{"formula": "monoclinic Al3PSb2", "sg": "Cm", "xc": "DFT (r2SCAN)", "mean interatomic distance between antimony and its 4 nearest neighbouring atoms [Å]": 2.651}
{"formula": "α-CaF2", "case": "(111) facet, 15.6 Å thick layer", "xc": "DFT (PBEsol)", "conduction band minimum below the vacuum level [eV]": 1.3}
{"formula": "K", "sg": "Im-3m", "case": "(110) surface, 7.4 Å film", "xc": "MACE-MPA-0 (machine-learned potential)", "surface energy [J m⁻²]": 0.1, "observed": "K (Im-3m): mean surface energy 0.12 J/m²"}
{"formula": "monoclinic Al5Cu3Ru2", "sg": "C2/m", "case": "(110) facet, 7.9 Å thick layer", "xc": "BLYP", "workfunction [eV]": 3.9}